| Compound | Case | Method | Remark | Trap energy ET − EV for the +1/0 transition, with respect to the ZnO valence band [eV] | Trap energy ET − EV for the +1/-1 transition, with respect to the ZnO valence band [eV] |
|---|---|---|---|---|---|
| interstitial H near the interface of amorphous Al2O3 on ZnO(11-20) | distance 0.8 Å into ZnO from interface 1, bonding: 1 O at q = +1, 2 Zn at q = -1 | r2SCAN | one site in one model; one charge is only metastable; not converged with the cell's size; its depth differs with its charge; the same calculation in HSE06 missed its lab check | 3.93 | 2.20 |